DFT results

compound  space group  system  theory  remark  result
AlSbO2Se2  Cmmm  -  PET-OMat-S (machine-learned potential)  without LO-TO splitting  maximum zone-center phonon frequency (no LO-TO splitting) 749 cm⁻¹
perovskite KMgF3  Pm-3m  +1.5% uniaxial strain along [110]  PBE+D4  -  strain energy per atom 0.989 meV atom⁻¹; applied uniaxial stress (σ > 0 for tension) 1.565 GPa